DFT results

At the PBEsol on r2SCAN+rVV10 geometries level, rock-salt MgO ((001) film at +2% biaxial strain, space group I4/mmm, pseudocubic axes a ≤ b) (remark: this method missed its lab check) shows a high-frequency dielectric constant along a of 3.21, a b-axis optical permittivity of 3.21 and a c-axis electronic dielectric constant of 3.14.
At the PBEsol on r2SCAN+rVV10 geometries level, perovskite SrZrO3 with 4 Ca for Sr in 8 formula units (one quasi-random cell, stress-free, space group Pm, pseudocubic axes a ≤ b ≤ c) (remark: this method missed its lab check) shows a high-frequency dielectric constant along a of 4.64, a b-axis optical permittivity of 4.68 and a c-axis electronic dielectric constant of 4.72.
According to LDA, anatase-type TiO<sub>2</sub> containing 2 interstitial H and 1 Ti-site Mg for every 16 formula units (stress-free P1 structure, lowest-energy arrangement identified, parent anatase axes, a ≤ b) (remark: the same calculation in PBEsol on the r2SCAN+rVV10 structure missed its lab check) has a high-frequency dielectric constant along a of 6.52, a b-axis optical permittivity of 6.54 and a c-axis electronic dielectric constant of 5.85.
At the PBEsol on r2SCAN+rVV10 geometries level, rutile-phase TiO<sub>2</sub> (P21/c phase in a (101) film epitaxially constrained to the RhO<sub>2</sub> lattice, referred to ideal rutile axes) (remark: this method missed its lab check) shows a high-frequency dielectric constant along a of 7.60, a b-axis optical permittivity of 7.38 and a c-axis electronic dielectric constant of 8.78.
According to LDA, a rutile (TiO<sub>2</sub>)_16 cell with Mg occupying 1 of the Ti sites and 1 of the interstitial sites (most stable configuration found, cell and ions fully relaxed, Cm symmetry, ideal rutile axes (a ≤ b)) (remark: the same calculation in PBEsol on the r2SCAN+rVV10 structure missed its lab check; the rutile cell can't hold a distortion that may lower it) has a high-frequency dielectric constant along a of 6.32, a b-axis optical permittivity of 6.32 and a c-axis electronic dielectric constant of 7.66.
At the GGA-PBEsol level, perovskite-type CaTiO<sub>3</sub> incorporating 2 H in the interstices and 1 vacancy on the Ca sublattice per 8 formula units (zero-stress geometry in P1, lowest-energy atomic arrangement found, axes chosen so that a<sub>pc</sub> ≤ b<sub>pc</sub> ≤ c<sub>pc</sub>) (remark: the same calculation in PBEsol on the r2SCAN+rVV10 structure missed its lab check) shows a high-frequency dielectric constant along a of 5.85, a b-axis optical permittivity of 6.00 and a c-axis electronic dielectric constant of 5.65.
At the PBEsol on r2SCAN+rVV10 geometries level, rutile-phase TiO<sub>2</sub> doped substitutionally with 1 In in place of Ti and interstitially with 1 Li per 8 formula units (lowest-energy configuration found, relaxed to zero stress, space group P1, parent rutile axes with a ≤ b) (remark: this method missed its lab check) shows a high-frequency dielectric constant along a of 6.17, a b-axis optical permittivity of 6.42 and a c-axis electronic dielectric constant of 7.45.
According to PBEsol on r2SCAN+rVV10 geometries, anatase-type TiO<sub>2</sub> containing 1 interstitial H and 1 Ti-site Y for every 16 formula units (lowest-energy configuration found, zero stress, space group Pm, axes of the ideal anatase cell with a ≤ b) (remark: this method missed its lab check) has a high-frequency dielectric constant along a of 6.38, a b-axis optical permittivity of 6.50 and a c-axis electronic dielectric constant of 5.95.
At the GGA-PBEsol level, anatase TiO<sub>2</sub> co-doped with 1 Be and 2 Ta on Ti sites per 8 formula units (stress-free P1 structure, lowest-energy arrangement identified, parent anatase axes, a ≤ b) (remark: the same calculation in PBEsol on the r2SCAN+rVV10 structure missed its lab check) shows a high-frequency dielectric constant along a of 5.92, a b-axis optical permittivity of 6.05 and a c-axis electronic dielectric constant of 5.49.
According to GGA-PBEsol, rutile-structured TiO<sub>2</sub> with Ba-for-Ti and F-for-O substitutions (1 and 2, respectively, per 16-f.u. supercell) (lowest-energy configuration found, relaxed to zero stress, space group P1, parent rutile axes with a ≤ b) (remark: the same calculation in PBEsol on the r2SCAN+rVV10 structure missed its lab check; the rutile cell is partly reconstructed; the rutile cell can't hold a distortion that may lower it) has a high-frequency dielectric constant along a of 6.27, a b-axis optical permittivity of 6.20 and a c-axis electronic dielectric constant of 7.33.
At the PBEsol on r2SCAN+rVV10 geometries level, perovskite CaTiO3 ((110) film at -2% biaxial strain, space group Pnma, pseudocubic axes a ≤ b) (remark: this method missed its lab check) shows a high-frequency dielectric constant along a of 6.25, a b-axis optical permittivity of 6.25 and a c-axis electronic dielectric constant of 6.29.
At the LDA level, anatase TiO<sub>2</sub>:V,N (1 V replacing Ti, 1 N replacing O, 8-formula-unit cell) (lowest-energy configuration found, zero stress, space group Cm, ideal anatase axes with a ≤ b) (remark: the same calculation in PBEsol on the r2SCAN+rVV10 structure missed its lab check) shows a high-frequency dielectric constant along a of 7.28, a b-axis optical permittivity of 7.16 and a c-axis electronic dielectric constant of 6.65.
According to LDA, perovskite-structured LaAlO<sub>3</sub> ((111)-oriented film under +2% biaxial strain, space group R-3c, pseudocubic setting with a ≤ b ≤ c) (remark: the same calculation in PBEsol on the r2SCAN+rVV10 structure missed its lab check) has a high-frequency dielectric constant along a of 4.73, a b-axis optical permittivity of 4.73 and a c-axis electronic dielectric constant of 4.73.
According to PBEsol on r2SCAN+rVV10 geometries, anatase TiO2 with 1 Zr for Ti in 16 formula units (stress-free, space group P-4m2, the ideal anatase cell's axes a ≤ b) (remark: this method missed its lab check) has a high-frequency dielectric constant along a of 6.71, a b-axis optical permittivity of 6.71 and a c-axis electronic dielectric constant of 6.12.
According to GGA-PBEsol, the Ca<sub>2</sub>ZrO<sub>4</sub> member of the Ruddlesden-Popper homologous series ((001) film under +2% biaxial strain, Pbca, axes of the ideal Ruddlesden-Popper cell with a ≤ b) (remark: the same calculation in PBEsol on the r2SCAN+rVV10 structure missed its lab check) has a high-frequency dielectric constant along a of 4.21, a b-axis optical permittivity of 4.21 and a c-axis electronic dielectric constant of 4.06.
At the PBEsol on r2SCAN+rVV10 geometries level, rutile-phase TiO<sub>2</sub> ((111) film strained 50% of the way to the lattice of SnO2, space group Cc, the ideal rutile cell's axes a ≤ b) (remark: this method missed its lab check) shows a high-frequency dielectric constant along a of 6.98, a b-axis optical permittivity of 6.98 and a c-axis electronic dielectric constant of 8.62.